First-principles data

When TaNb$_{2}$ [Fd$\bar{3}$m] is calculated with PET-OMat-S (machine-learned potential), the wavenumber of the lowest-lying optical phonon at the Brillouin zone centre (negative if imaginary) is 107.7 1/cm. When Ta$_{4}$Au [Fmmm] is calculated with EAM (force field) (remark: doubtful: it relaxed to a cell whose proportions differ from the given one's by over 8%), the wavenumber of the lowest-lying optical phonon at the Brillouin zone centre (negative if imaginary) is 29.83 1/cm. We ran HSE06+D3 on C7H9N [C2/c] (at 3 GPa) and found that its wavenumber of the lowest-lying optical phonon at the Brillouin zone centre (negative if imaginary) is 60.69 1/cm. When Ti$_{2}$V$_{4}$MoWC$_{4}$ [Cm] is calculated with MACE-MPA-0 (machine-learned potential), the wavenumber of the lowest-lying optical phonon at the Brillouin zone centre (negative if imaginary) is 114.0 1/cm. When Cd$_{5}$Hg$_{2}$S$_{7}$ [R3m] is calculated with Stillinger-Weber (force field), the wavenumber of the lowest-lying optical phonon at the Brillouin zone centre (negative if imaginary) is 32.13 1/cm. We ran MACE-MPA-0 (machine-learned potential) on Sc3TiAl2O9 [P-3m1] and found that its wavenumber of the lowest-lying optical phonon at the Brillouin zone centre (negative if imaginary) is -317.9 1/cm. When In$_{5}$PAs$_{3}$Sb [Imm2] is calculated with GFN1-xTB (tight binding), the wavenumber of the lowest-lying optical phonon at the Brillouin zone centre (negative if imaginary) is -25.58 1/cm. We ran MACE-MPA-0 (machine-learned potential) on BaPbTa$_{2}$S$_{6}$ [P4/mmm] and found that its wavenumber of the lowest-lying optical phonon at the Brillouin zone centre (negative if imaginary) is -78.32 1/cm.